Calculated properties

When Er-substituted wurtzite AlN (16.7% cation-site substitution) (stress-free, one Al40Er8N48 SQS, homogeneous ferroelectric reversal along the path through the layered-hexagonal nonpolar reference) is calculated with r2SCAN meta-GGA (remark: not checked against measurements), the switching barrier is 240.2 meV per formula unit, the energy of the reversed state relative to the start, with the dopants left in place is 4.4 meV per formula unit and the spontaneous polarization (half the charge switched along c) is 120.8 μC/cm².

When polar orthorhombic (Pca21) HfO2 with Al on 12.5% of the cation sites and compensating vacancies on 3.12% of the O sites, with the dopants clustered on neighbouring sites (stress-free, Hf28Al4O62 cell, lowest unconstrained path found for polarization reversal in 32 formula units) is calculated with DFT (PBEsol) (remark: not checked against measurements), the switching barrier is 46.5 meV per formula unit.

We ran r²SCAN+rVV10 on polar orthorhombic (Pca21) HfO2 with Ce on 9.38% of the cation sites (stress-free, one quasi-random Hf29Ce3O64 cell, uniform polarization reversal with the polar and spacer layers swapping roles) (remark: not checked against measurements; another path to the same state is lower) and found that its switching barrier is 78.8 meV per formula unit.

We ran DFT-LDA on ZrO2:Ca (Pca2₁, 3.12% cation-site substitution, 1.56% of O sites vacant for charge balance) (uniform switching with polar-spacer interchange, (001) film, ε_biax = +1%, one quasirandom Zr31CaO63 cell) (remark: not checked against measurements) and found that its switching barrier is 40.5 meV per formula unit, its energy of the reversed state relative to the start, with the dopants left in place is 17.0 meV per formula unit and its spontaneous polarization (half the charge switched along c) is 49.1 μC/cm².